Computed values

formula  case  theory  remark  log₁₀(r(TiN(100))/r(SiO$_{2}$)), T = 150 °C  log₁₀(r(TiN(100))/r(SiO$_{2}$)), T = 250 °C  log₁₀(r(TiN(100))/r(SiO$_{2}$)), T = 350 °C
bare TiN(100) versus amorphous SiO$_{2}$ with 4.1 OH per nm²  initial uptake of W(CO)6 after the inhibitor butanethiol (100 Pa; a full layer wherever it stays), precursor partial pressure 10 Pa  transition-state theory on r2SCAN+rVV10 (no better than guessing on published processes)  this method missed its lab check on sticking probabilities; first steps on ideal surfaces, not a film's selectivity; one patch of a glass that a learned potential made; the slab has a lower form; this approach missed its lab check on selectivity; uptake on TiN(100) may be too low  -50.1  -40.8  -34.4